We ran hybrid DFT (HSE06) on Nb on Hf's site next to a vacancy of O in monoclinic HfO2 (P21/c) (on the O site with 4 Hf neighbours at a mean 2.20 Å, net spin 1 μB at charge 0 and 2 μB at charge -1) and found that its mass-weighted displacement ΔQ between the charge states (0/-1) is 1.56 amu^½ Å and its largest displacement of an atom between the charge states (0/-1) is 0.10 Å.
We ran DD-r2SCAN on the point defect Bi_In in c-In2O3 (on the In site with 6 O neighbours at a mean 2.19 Å, net spin 0 μB at charge +2 and 1 μB at charge +1, in a metastable form at charge +2) and found that its mass-weighted displacement ΔQ between the charge states (+2/+1) is 1.64 amu^½ Å and its largest displacement of an atom between the charge states (+2/+1) is 0.13 Å.
When interstitial Ta in 4H-SiC (P63mc) (net spin 1 μB at charge +4 and 0 μB at charge +3) is calculated with DD-r2SCAN (remark: the same atoms are lower as another defect; an unsure charge correction), the mass-weighted displacement ΔQ between the charge states (+4/+3) is 2.45 amu^½ Å and the largest displacement of an atom between the charge states (+4/+3) is 0.15 Å.
When the (V_O + B_Si) complex in alpha-quartz SiO2 (net spin 0 μB at charge +1 and 1 μB at charge 0, in a metastable form at charge +1) is calculated with DFT (r2SCAN), the mass-weighted displacement ΔQ between the charge states (+1/0) is 3.55 amu^½ Å and the largest displacement of an atom between the charge states (+1/0) is 0.60 Å.
We ran hybrid DFT (HSE06) on the point defect N_i in InGaZnO4 (P2/m) (with its cations ordered, net spin 0 μB at charge +3 and 1 μB at charge +2) (remark: an unsure charge correction) and found that its mass-weighted displacement ΔQ between the charge states (+3/+2) is 3.40 amu^½ Å and its largest displacement of an atom between the charge states (+3/+2) is 0.15 Å.
When the point defect N_Si in c-Si (net spin 1 μB at charge 0 and 0 μB at charge -1) is calculated with hybrid DFT (HSE06), the mass-weighted displacement ΔQ between the charge states (0/-1) is 1.99 amu^½ Å and the largest displacement of an atom between the charge states (0/-1) is 0.27 Å.
We ran DD-r2SCAN on Si on Zr's site in monoclinic ZrO2 (P21/c) (net spin 0 μB at charge 0 and 1 μB at charge -1, in a metastable form at charge -1) and found that its mass-weighted displacement ΔQ between the charge states (0/-1) is 1.91 amu^½ Å and its largest displacement of an atom between the charge states (0/-1) is 0.23 Å.
When the point defect Re_Si in β-Si3N4 (P63/m) (net spin 1 μB at charge 0 and 0 μB at charge -1) is calculated with HISS, the mass-weighted displacement ΔQ between the charge states (0/-1) is 1.69 amu^½ Å and the largest displacement of an atom between the charge states (0/-1) is 0.11 Å.